DD-PBE0 on HSE06 geometries run on 4H-carborundum, complex of a substitutional B impurity at the Si site and a substitutional F impurity at the C site, 4H polytype, charge +1, spin 1/2, on the hexagonal site of Si and the quasi-cubic site of C, about C1 symmetry, nucleus: Si with 3 C at 1.84 to 1.85 Å, with the most spin (remark: this charge is never the stable one; the isotropic part lacks core polarization) finished: ²⁹Si isotropic hyperfine coupling constant = -243 MHz, anisotropic part b of the silicon-29 hyperfine interaction (where A∥ = a + 2b) = -55.9 MHz
r²SCAN+rVV10//rev-vdW-DF2 run on Al(N(CH3)2)3 adsorbed on Al/Sc-terminated Al3Sc(111) precovered with 5.4 I per nm², supercell area of 2.03 nm² (remark: a rough estimate, and no saddle) finished: E_pen through the adlayer (relative to the gas phase) = 0.24 eV
r2SCAN run on α-Ga2O3 (R-3c) with Sn on 1.56% of the Ga sites (6.5×10²⁰ cm⁻³), periodic array of neutral dopants, at the undoped r2SCAN lattice, no spin-orbit coupling (remark: not checked against measurements) finished: Fermi energy EF above the conduction-band minimum (CBM) = 0.870 eV
r²SCAN+rVV10 run on MoO2Cl2 adsorbed on GaAs(110), with one OH on each top Ga and one H on each top As, coverage 0.74 per nm², reacted: split into MoO3Cl (with O from the surface, unbound) and Cl (on Ga), 1 Mo-Cl bond opened (remark: not checked against measurements; the surface is metastable, as it has a lower form; other products may be lower) finished: reactive adsorption energy from the gas (negative if exothermic) = -1.75 eV
r2SCAN run on HfB2 (hafnium diboride) (space group P6/mmm, No. 191), AlB2 prototype, [10-10] tensile loading, all other stresses zero finished: energy relative to the unstrained structure at 1% tensile strain = 1.8 meV atom⁻¹, energy relative to the unstrained structure at 2.5% tensile strain = 10.7 meV atom⁻¹, energy relative to the unstrained structure at 5% tensile strain = 40.1 meV atom⁻¹, energy relative to the unstrained structure at 7.5% tensile strain = 82.7 meV atom⁻¹, energy relative to the unstrained structure at 10% tensile strain = 132.9 meV atom⁻¹, energy relative to the unstrained structure at 11.3% tensile strain = 160.4 meV atom⁻¹
r2SCAN run on rhombohedral lanthanum aluminium oxide (space group R-3c, No. 167), complex of a substitutional Mg impurity at the Al site and a substitutional Sr impurity at the La site, minimum-energy configuration at every charge state (remark: rough, as the host's stress is far from linear; not checked against measurements) finished: relaxation volume in charge state 0 = 11.8 Å3, strain derivative of the formation energy in charge state 0 under tensile biaxial strain in the (001) plane = -284 meV/%, dE_f/dε for uniaxial stress ∥ [100] (ε > 0 in tension, q = 0, min. over orientations) = -91 meV/%, rate of change of the formation energy with uniaxial-stress tensile strain along [100], q = 0, highest value over orientations = -31 meV/%
HSE06 on r²SCAN geometries run on amorphous In-Zn oxide (In:Zn = 1:2), Zn atom (bonded to 5 O; to 4 O without the defect; 3.40 Å from the defect) at an O vacancy (charge +2; the missing O was bonded to 2 In and 2 Zn; nearest metals In at 2.2 Å, Zn at 2.2 Å, In at 2.3 Å, Zn at 2.8 Å and Zn at 3.4 Å) (remark: such values missed their lab check; a learned potential made the glass) finished: ⁶⁷Zn quadrupolar coupling constant C_Q = 31.6 MHz
PW6B95-D3(BJ)//ωB97X-D3(BJ) run on gas-phase ligand-exchange reaction RhF6 + SiH(CH3)3 → RhHF5 + SiF(CH3)3 (remark: not checked against measurements; a species has a lower, rearranged form) finished: ΔHr(T = 298 K) = -213.9 kJ/mol
r2SCAN run on Ti2N (dititanium nitride) (space group P4_2/mnm, No. 136), interstitial Cl, energetically preferred kick-out site, Cl on the N site with the N atom pushed off-lattice, Cl coordinated by 6 Ti (remark: rough, from a coarse k-mesh) finished: defect relaxation volume = 14.1 Å3
LAK on r²SCAN geometries run on amorphous indium-zinc oxide (1:5 In:Zn), Zn atom (neighbours O at 1.94, 1.95, 1.99 and 2.04 Å; nearest metal Zn at 2.76 Å; 2.49 Å from the defect) at interstitial H (charge +1; as a hydroxyl; nearest metals Zn at 2.2 Å, Zn at 2.4 Å, Zn at 2.5 Å, Zn at 2.6 Å and Zn at 3.0 Å) (remark: such values missed their lab check; a learned potential made the glass; includes a lasting rearrangement of the glass) finished: ⁶⁷Zn quadrupolar coupling constant C_Q = 21.9 MHz, asymmetry parameter η of the electric field gradient tensor = 0.62
HISS run on H_i close to the Ge(001)–Al2O3 boundary, 1.8 Å into the amorphous Al2O3 from interface 1, the upper (001) face of Ge against Al2O3, bonded to 1 O at charge +1, bonded to 1 O at charge -1 (remark: one site in one model; shallow levels aren't counted; the H stays a proton, with its electrons on the stack's own atoms) finished: stable charge state at the Ge VBM = 1 e, q(EF = EC), Ge = -1 e
r2SCAN run on AlN2Ti (space group I4_1/amd, No. 141), Ga diffusing by the vacancy mechanism, ordered compound, not a random alloy, X_N–V_N pair (X = migrating atom) (remark: not checked against measurements; activation energies built on it missed their lab check) finished: migration energy for three-dimensional diffusion = 3.95 eV, maximum saddle-point energy of the dopant-moving jumps, with the lowest dopant–vacancy pair as zero = 1.00 eV